## monoclinic Mo3Si5Ge (C2)
PBEsol results
remark: without LO-TO splitting
highest phonon wavenumber at q = 0 (without LO–TO splitting): 412 cm-1

## rock-salt copper hydride
PET-OMat-S (machine-learned potential) results
C11: 103.7 GPa
C12: 141.8 GPa
C44: -23.34 GPa

## monoclinic C2H12B2N2 (P2_1/c)
SCAN results
hole effective mass (harmonic mean over directions): 1.939 m₀

## cubic TiFeNiAl (F-43m)
PET-OMat-S (machine-learned potential) results
incompressibility: 167 GPa

## orthorhombic Hf2Ga3Si (Fddd)
PBEsol results
E_f: -0.33 eV/atom

## C5H7N11O6 (P-1), at 2 GPa
HSE06+D3(BJ) results
remark: doubtful: the cell isn't fully relaxed
electron effective mass: 4.63 m₀

## trigonal W2TiS2Se2Te2 (P3m1)
LDA results
electronic DOS in a window of about ±0.2 eV centered on the Fermi energy: 0.527 states/eV per atom
maximum local spin moment: 0.000 μ_B

## tetragonal potassium oxopentachloromolybdate(V) (K2MoOCl5) (I4mm), -3% [100] uniaxial strain
revTPSS results
maximum local spin moment: 0.840 μ_B

## monoclinic Ag2AuIn4 (C2/m)
HSE06 results
electronic DOS in a window of about ±0.2 eV centered on the Fermi energy: 0.315 states/eV per atom

## Ni3CuIn2 (P3m1)
optB88-vdW results
remark: doubtful: it includes the strain energy of another functional's geometry
E_f: 0.31 eV/atom

## tetragonal RuCo3Al4 (P4/mmm)
MS-B86bl results
cell volume per atom: 11.9 Å3/atom

## rhombohedral ordered Cd0.25Zn0.75S0.75Te0.25 (R3m)
LDA results
incompressibility: 67 GPa

## CuAsSe4 (C2/m), +3.6% shear strain between [100] and [010]
BEEF-vdW results
electronic DOS in a window of about ±0.2 eV centered on the Fermi energy: 0.528 states/eV per atom

## Li3NbO4 (I-42m), on the lattice of Li3VO4
WC results
electron effective mass: 2.56 m₀

## tetragonal Mg6LaSc (P4/mmm)
PBEsol results
cell volume per atom: 23.9 Å3/atom

## rhombohedral MgNiSn2O6 (R3), ↑↓↑↓ spin stacking of (10-10) planes
HSE06 results
maximum local spin moment: 1.736 μ_B

## triclinic C6H22Br4N2Sn (P-1), at 4 gigapascals
PET-MAD-S 1.6+D3(BJ) (machine-learned potential) results
remark: without LO-TO splitting
highest phonon wavenumber at q = 0 (without LO–TO splitting): 3290 cm-1

## tetragonal TaMnCoRh (I-4m2)
LDA results
net magnetization: 0.00 Bohr magnetons per atom

## Ba3Nb2TiO9 (P-3m1)
rMS-RPBEl results
electronic DOS in a window of about ±0.4 eV centered on the Fermi energy: 0.238 states/eV per atom

## tetragonal Ir2PtCu (P4/mmm)
HSE06 results
electronic DOS in a window of about ±0.2 eV centered on the Fermi energy: 0.672 states/eV per atom
average Fermi velocity: 5.279 10⁵ m/s
modulus of rigidity (Hill average): 116.7 GPa
aggregate Young's modulus Y (VRH): 306.7 GPa
C11: 441.9 GPa
C12: 189.4 GPa

## VNi2Te6 (C2/m), at 6 GPa
HSE06+D3(BJ) results
net magnetization: 0.24 Bohr magnetons per atom

## VGeO4 (Pmmm)
SOGGA11 results
net magnetization: 0.16 Bohr magnetons per atom

## orthorhombic Ba2HfOS3 (Immm), (001) plane strained biaxially by +0.5%
SevenNet-0 (machine-learned potential) results
cell volume per atom: 24.6 Å3/atom

## trigonal HgGeTe (P3m1)
rVV10 results
electronic DOS in a window of about ±0.2 eV centered on the Fermi energy: 0.122 states/eV per atom
modulus of rigidity (Hill average): 10.05 GPa
aggregate Young's modulus Y (VRH): 26.20 GPa
C11: 45.91 GPa
C12: 11.18 GPa
C13: 17.86 GPa

## rhombohedral ordered Cd0.25Hg0.75S0.75Te0.25 (R3m)
PET-OMat-S (machine-learned potential) results
incompressibility: 44 GPa

## trigonal IrCoPbO6 (P-31c)
mBEEF results
electronic DOS in a window of about ±0.4 eV centered on the Fermi energy: 0.600 states/eV per atom

## MgHf3N4 (Pm-3m)
HISS+SOC results
electronic DOS in a window of about ±0.2 eV centered on the Fermi energy: 0.121 states/eV per atom
modulus of rigidity (Hill average): 196.6 GPa
aggregate Young's modulus Y (VRH): 476.2 GPa
C11: 545.4 GPa
C12: 139.3 GPa
C44: 192.4 GPa

## trigonal ordered Ba0.5Ca0.5AgAs (P-3m1)
PBEsol results
incompressibility: 57 GPa

## orthorhombic GdY2Ag3In3 (Amm2), (001) plane strained biaxially by -0.5%
PBEsol results
lattice parameter a: 3.988 Å
cell length b: 13.20 Å
unit-cell parameter c: 7.685 Å
ρ: 8.236 g/cm^3
mean distance to the closest neighbouring atom: 2.903 Å
d_min(In–first shell): 2.811 Å

## tetragonal ordered Hf0.5Zr0.5In0.5Al0.5 (P4mm)
RPA@r2SCAN results
E_f: -0.37 eV/atom

## SnGe3C6 (Imm2)
PBEsol results
electronic DOS in a window of about ±0.2 eV centered on the Fermi energy: 0.137 states/eV per atom

## MgSnN2 (Cm)
r2SCAN results
electron effective mass: 0.15 m₀